DFT (r2SCAN) predicts that Cu substituting for Ni in MgNiSi [P4/nmm] (1 in 8) has a substitutional energy of 0.73 eV.
hybrid DFT (HSE06) gives the point defect O_P (site 2 of 3) in Al5GaP6 [P31m] (1 of 18 replaced) (remark: doubtful: it includes the strain energy of another functional's geometry) a substitutional energy of -0.77 eV.
hybrid DFT (HSE06) predicts that the point defect Sn_Co in CoTa2 [I4/mcm] (1 of 8 replaced) has a substitutional energy of 0.66 eV.
hybrid DFT (HSE06) gives the point defect Cl_Te (site 1 of 3) in NbS5Te3W3 [P3m1] (1 of 12 replaced) (remark: doubtful: it includes the strain energy of another functional's geometry) a substitutional energy of -0.38 eV.
OFR2 predicts that the point defect Ge_Sn in K2O6SnTa [Fm-3m] (1 of 4 replaced) (remark: doubtful: it includes the strain energy of another functional's geometry) has a substitutional energy of 0.67 eV.
DFT (r2SCAN) predicts that the point defect Zn_Ag in AgAu5 [P-6m2] (1 of 4 replaced) (remark: doubtful) has a substitutional energy of -0.23 eV.
MS1 predicts that the point defect Bi_As (site 1 of 2) in As2HfMg [R3m] (1 of 32 replaced) (remark: doubtful: it includes the strain energy of another functional's geometry) has a substitutional energy of 1.64 eV.
hybrid DFT (HSE06) gives the point defect Br_S (site 1 of 3) in Ag3AsS4 [Pmn21] (1 of 16 replaced) a substitutional energy of 0.11 eV.